DFT results

Q: What does PET-OMat-S (machine-learned potential) give for MnAs (F-43m)?
A: The ΔE relative to Pnma is 445.8 meV atom⁻¹.

Task: estimate the PET-MAD-S 1.6 (machine-learned potential) result for PbF2 (P4_2/mnm, tetragonal).
Answer: ΔE relative to Pnma 80.69 meV atom⁻¹

Q: What does WC give for CaH2 (P4_2/mnm, tetragonal) (remark: doubtful: it includes the strain energy of another functional's geometry)?
A: The ΔE relative to Pnma is 157.1 meV atom⁻¹.

Q: What does PET-MAD-S 1.6 (machine-learned potential) give for PtSi (P6_3/mmc, hexagonal)?
A: The ΔE relative to Pnma is 54.74 meV atom⁻¹.

Task: estimate the DFT (LDA) result for SnSrO3 (Imma, orthorhombic) (remark: doubtful: it includes the strain energy of another functional's geometry).
Answer: ΔE relative to Pnma 6.46 meV atom⁻¹

Q: What does PET-OMat-S (machine-learned potential) give for CoP (P6_3/mmc, hexagonal)?
A: The ΔE relative to Pnma is 96.84 meV atom⁻¹.

Task: estimate the MACE-MPA-0 (machine-learned potential) result for cubic PbZrO3 (Pm-3m).
Answer: ΔE relative to Pnma 49.68 meV atom⁻¹

Task: estimate the SCAN result for BaCO3 (P63/mmc) (remark: doubtful: it includes the strain energy of another functional's geometry).
Answer: ΔE relative to Pnma 88.41 meV atom⁻¹

Task: estimate the DFT-PBEsol result for high-temperature tetragonal NbPO5 (started as P4/nmm).
Answer: ΔE relative to Pnma 19.10 meV atom⁻¹

Task: estimate the DFT (LDA) result for CsPbBr3 (I4/mcm) (remark: doubtful: it includes the strain energy of another functional's geometry).
Answer: ΔE relative to Pnma 19.91 meV atom⁻¹

Q: What does PET-OMat-S (machine-learned potential) give for Co2CaO4 (Cmcm, orthorhombic)?
A: The ΔE relative to Pnma is 64.14 meV atom⁻¹.

Task: estimate the r²SCAN+rVV10 result for zinc-blende SnS.
Answer: ΔE relative to Pnma 439.6 meV atom⁻¹

Q: What does DFT-r2SCAN give for perovskite TaKO3 (started as P4/mbm)?
A: The ΔE relative to Pnma is -285.0 meV atom⁻¹.

Q: What does PBE+U give for MnLiPO4 (I-4, tetragonal) (remark: doubtful: it includes the strain energy of another functional's geometry)?
A: The ΔE relative to Pnma is 20.10 meV atom⁻¹.

Task: estimate the PBE+U result for bronze-phase TiO2 (remark: doubtful: it includes the strain energy of another functional's geometry).
Answer: ΔE relative to Pnma -29.68 meV atom⁻¹

Task: estimate the DFT-PBE result for TaLiO3 (P4/mbm, tetragonal) (remark: doubtful: it includes the strain energy of another functional's geometry).
Answer: ΔE relative to Pnma -51.45 meV atom⁻¹

Q: What does PET-OMat-S (machine-learned potential) give for PdGe (F-43m, cubic)?
A: The ΔE relative to Pnma is 427.9 meV atom⁻¹.

Task: estimate the PET-OMAD-S (machine-learned potential) result for MoO3 (Cmcm) (remark: doubtful: it includes the strain energy of another functional's geometry).
Answer: ΔE relative to Pnma 7.77 meV atom⁻¹

Task: estimate the DFT-r2SCAN result for IrS2 (P6_3/mmc, hexagonal) (remark: doubtful: it includes the strain energy of another functional's geometry).
Answer: ΔE relative to Pnma 603.5 meV atom⁻¹

Task: estimate the RPBE result for NiGe (P2_13, cubic) (remark: doubtful: it includes the strain energy of another functional's geometry).
Answer: ΔE relative to Pnma 139.7 meV atom⁻¹

Task: estimate the PBEsol+D3(BJ) result for BaI2 (P-3m1, trigonal).
Answer: ΔE relative to Pnma 140.8 meV atom⁻¹

Task: estimate the DFT-PBEsol result for K2NiF4-type Ca2SiO4.
Answer: ΔE relative to Pnma 115.8 meV atom⁻¹

Task: estimate the PBEsol+D3 result for CaIrO3-type MgNaF3 (started as Cmcm).
Answer: ΔE relative to Pnma 25.61 meV atom⁻¹

Task: estimate the DFT (LDA) result for GeS (Cmcm).
Answer: ΔE relative to Pnma 24.53 meV atom⁻¹

Task: estimate the DFT-PBEsol result for NiSi (P63/mmc) (remark: doubtful: it includes the strain energy of another functional's geometry).
Answer: ΔE relative to Pnma 103.1 meV atom⁻¹